DFT results

| Formula | Symmetry | System | measured | Method | Remark | Specific surface energy [J m-2] |
|---|---|---|---|---|---|---|
| (100)-oriented orthorhombic CdHgS2 surface | Pmn21, No. 31 | 6.2 Å slab | - | LDA | doubtful: it includes the strain energy of another functional's geometry | 0.43 |
| (010)-oriented orthorhombic Cd3SSe2 surface | Imm2, No. 44 | 6.4 Å slab | - | PBEsol | - | 0.37 |
| RuO2 | P42/mnm | (100) surface, 4.5 Å film | - | PBE | doubtful: it includes the strain energy of another functional's geometry | 1.40 |
| (100)-oriented monoclinic FeCo2Ni2 surface | C2/m, No. 12 | 14.2 Å slab | - | MACE-MPA-0 (machine-learned potential) | - | 2.41 |
| (100)-oriented tetragonal LaSi2TaO8 surface | I-4m2, No. 119 | 10.3 Å slab | - | PBEsol | - | 0.49 |
| (11-20)-oriented trigonal Sn3CGe2 surface | P3m1, No. 156 | 8.1 Å slab | - | PBE | doubtful: it includes the strain energy of another functional's geometry | 0.44 |
| (100)-oriented tetragonal V3B2 surface | P4/mbm, No. 127 | 8.5 Å slab | - | PBEsol | - | 4.29 |
| (010)-oriented cotunnite-type barium iodide surface | - | 5.4 Å slab | - | PET-OMAD-S+D3(BJ) (machine-learned potential) | - | 0.26 |
| (10-10)-oriented wurtzite indium(III) arsenide surface | - | 3.8 Å slab | InAs (F-43m): surface energy = 0.43 J/m² (single crystal, (110) face, indentation) | PBE | - | 0.33 |
| CaF2 | Fm-3m | (111) surface, 6.2 Å film | surface energy = 0.45 J/m² ((111) face, 298 K) | PBEsol | - | 0.41 |
| (11-20)-oriented hexagonal tungsten mononitride surface | P-6m2, No. 187 | 8.5 Å slab | - | rev-vdW-DF2 | doubtful: it includes the strain energy of another functional's geometry | 2.08 |
| (0001)-oriented hexagonal gadolinium(III) oxide surface | P-3m1, No. 164 | 17.5 Å slab | - | PBEsol | - | 0.86 |